DFT results

crystal, symmetry, case, functional, electronic density of states near the Fermi level (within about 0.2 eV) [states/eV per atom]
Sn2TiTe2Se4, C2/m, -3% biaxial strain in the (001) plane, DFT (r2SCAN), 0.372